Simulation summary

1. fluorite-type BaF2, under 5 GPa pressure: GGA-PBEsol min. optical phonon freq. at Γ (imag. as negative) 219.7 cm-1, average lattice thermal conductivity at 300 K 16.61 W/(m·K), average lattice thermal conductivity of the isotopically pure crystal at 300 K 16.70 W/(m·K) [observed: BaF2 (Fm-3m) at ambient pressure: thermal conductivity = 11 W/(m K) (single crystal, 300 K)]